First-principles data

Within ωB97X-D3(BJ), gaseous Nb(NEt2)⁺ (quartet, rearranged, cation of: (diethylamido)niobium) is found to have a Hirshfeld charge on Nb of 0.69 e and a Hirshfeld atomic spin population of niobium of 2.85.